Computed values

We ran HSE06 on As on N's site next to Be on Ga's site in wurtzite GaN (P63mc) (in its lowest form at each charge) (remark: not checked against measurements) and found that its minimum principal component of the elastic dipole tensor for q = 0 (positive = expansive) is 9.1 eV, its middle principal value of the elastic dipole tensor Pij at q = 0 (positive = expands the crystal) is 10.7 eV and its largest eigenvalue of the defect force-dipole tensor at charge 0 (positive when the defect expands the lattice) is 12.1 eV.
When cubic SiC (3C, F-43m) with 6.25% of the silicon atoms replaced by beryllium (3.0×10²¹ cm⁻³) (non-SOC calculation, ordered array of charge-neutral dopants, undoped r2SCAN cell parameters, dopant point group -43m) is calculated with r2SCAN (remark: the same calculation in HSE06 missed its lab check; another form is close in energy, and other methods may prefer it), the calculated doping-induced change in the separation of the host-like conduction and valence band edges is -0.024 eV.
When the conversion of adsorbed ethylcyclopentadiene to surface-bound ethylcyclopentadienyl and atomic hydrogen on Ir(100) (EtCpH: 1-ethylcyclopentadiene) is calculated with harmonic transition-state theory on r²SCAN+rVV10//rev-vdW-DF2 (remark: the same calculation in rev-vdW-DF2 missed its lab check on barriers), the decadic logarithm of the forward rate coefficient in s⁻¹ at 200 °C is 11.6, the decadic logarithm of the forward rate coefficient in s⁻¹ at 300 °C is 12.0, the decadic logarithm of the forward rate coefficient in s⁻¹ at 400 °C is 12.2, the log10(k_rev/s⁻¹) at 300 °C, per site at unit coverages is 2.9 and the log10 of the reactive sticking probability at 300 °C is 0.0.
We ran r²SCAN+rVV10 on a surface Si atom (bonded to Si and 2 Ge, and to Ru of the adsorbate; 0.4 Å below the adsorbate-free surface's top heavy atom) beside intact adsorbed Ru(EtCp)2 on (100)-oriented Si0.5Ge0.5 with a bare surface (tilted dimers, p(2×2) superstructure) (adsorbate coverage of 0.82 per nm²) (remark: one random arrangement of the alloy; partly dissociated, with a bond stretched by over 18%) and found that its bonded Si–Si distance is 2.39 angstrom, its shortest Si-Ge bond distance is 2.46 angstrom, its longest Si–Ge bond length is 2.51 angstrom and its bond length between surface Si and adsorbate Ru is 2.45 angstrom.
When a surface Zr atom (bonded to 6 O, and to N of the adsorbate; 1.4 Å below the adsorbate-free surface's top heavy atom) beside intact adsorbed Zr(NMe2)4 on hydroxylated (-111) face of monoclinic-phase ZrO2 bearing 4.5 bridging OH groups per square nanometer (adsorbate coverage of 0.75 per nm²) is calculated with r²SCAN ΔSCF on r²SCAN+rVV10 geometries (remark: its lab check passed, but had no case like this; its calibration, in a metal, may not carry over; a bond of the surface opens; less sure for a transition metal in a compound), the Zr 3d5/2 binding energy (referenced to the vacuum level of the adsorbate-free surface, calibrated to one measured line) is 186.01 eV.
When Ni at the coincidence interface of Cu(111) with O-terminated α-quartz SiO2(0001) (substituting on the most compressed Cu site, one solute atom per 0.66 nm², matched at 4:1 surface cells, rotated by 0°, SiO2 strained by 2.8% and 2.8%) is calculated with r2SCAN (remark: not checked against measurements; an idealized interface, with no sites tried inside the SiO2), the segregation energy ΔE_seg from a bulk Cu substitutional site (negative if bound) is -0.03 eV.
When gaseous NO (name: nitric oxide) is calculated with binary-encounter-Bethe (BEB) theory on G0W0 levels//ωB97X-D3(BJ) (remark: not checked against measurements), the kiz (Maxwellian, Te = 2 eV) is 4.4e-17 m³/s, the kiz (Maxwellian, Te = 3 eV) is 3.4e-16 m³/s, the kiz (Maxwellian, Te = 5 eV) is 2.3e-15 m³/s and the kiz (Maxwellian, Te = 10 eV) is 1.4e-14 m³/s.
When the aqueous cleavage of the Ti-N bond of Ti(OOH)(OH)2-NHTi(OH)3 (a cluster model of titanium nitride in peroxide) by HF with H3O⁺ (explicit solvation by 3 extra waters, 1 molar etchant in preassociated form, bond from metal to entering group formed first) is calculated with ωB97M-V/C-PCM//B3LYP-D4 (remark: this method missed its lab check; the change with temperature is unreliable; the metal has fewer neighbors than in many solids, so may react far more easily than its film; the metal may hold too few waters; ωB97M-V's barriers on metals are below measured ones; forms with a further bridge, which can be much lower, were left out), the log₁₀(k_TST/s⁻¹) per bond (80 °C, [preassociated etchant] = 1 M) is 8.3.
When interstitial H in amorphous In-Al-Zn oxide (In:Al:Zn = 3:1:2) (154-atom sample no. 6) is calculated with r²SCAN + transition-state theory (remark: a learned potential made the glass; the activation energy is too high, to judge by measurements on In-Ga-Zn oxides), the activation energy for defect diffusion (charge +1, 100–400 °C) is 1.08 eV and the log10 of the pre-exponential factor of the diffusion coefficient in cm²/s, q = +1, from 100 to 400 °C is -1.4.
When the Ti-H pair (Ti_Hf–H_i) in HfO2 (Pca21, no. 29) (most stable configuration of each charge state) is calculated with HSE06 (remark: not checked against measurements), the V_rel (q = 0) is -0.2 Å3.
We ran harmonic transition-state theory on r²SCAN+rVV10//rev-vdW-DF2 on the reaction NiCp(NO)* → Ni(NO)* + (Cp)* on Al-terminated Ni2Al3(10-11) (remark: the same calculation in rev-vdW-DF2 missed its lab check on barriers; it probably has a faster way to split; no saddle, and the path may rise further) and found that its decadic logarithm of the forward rate coefficient in s⁻¹ at 200 °C is 8.6, its decadic logarithm of the forward rate coefficient in s⁻¹ at 300 °C is 9.4, its decadic logarithm of the forward rate coefficient in s⁻¹ at 400 °C is 10.0 and its log10 of the reactive sticking probability at 300 °C is 0.0.
When a surface Zn atom (bonded to 3 O, and to Cl of the adsorbate; 0.1 Å above the adsorbate-free surface's top heavy atom; one of 3 alike) beside reacted MoO2Cl2 (split into ClMoO2 (on O and Zn) and Cl (on Zn)) on bare w-ZnO(10-10) (adsorbate coverage of 0.75 per nm²) is calculated with PBEsol ΔSCF on r²SCAN+rVV10 geometries (remark: its lab check passed, but had no case like this; other products may be lower), the Zn 2p3/2 CLS relative to the substrate component is 0.57 eV.